Compound  Space group  System  Theory  Remark  Result
monoclinic Fe4TeSe3S4  Cm, No. 8  -  r²SCAN  -  density 6.309 g cm⁻³; avg. NN distance rNN 2.300 Å; a-axis lattice constant 9.450 Å; b 7.052 Å; length of lattice vector c 7.161 Å; lattice angle β of the conventional cell 127.8 degrees
rhombohedral magnesium manganese tin oxide (MgMn2SnO6)  R3, No. 146  S substitutional on O (site 1 of 2), on 1 of 24 sublattice sites  revPBE0  doubtful: the cells may be in different spin or electronic states, so their differences needn't come from the stated change  calculated largest spacing between adjacent energy levels near the Fermi level 2.511 eV; calculated energy gap between occupied and unoccupied states 2.511 eV
rhombohedral intermetallic Fe2PtNi(11-20) surface  R-3m, No. 166  slab thickness = 7.8 Å  HSE  -  calculated electronic band gap 0.00 eV
BeCd2SeTe2  I-4m2  (100) surface, 6.4 Å film  GGA-PBEsol  -  surface energy γ 0.37 J m⁻²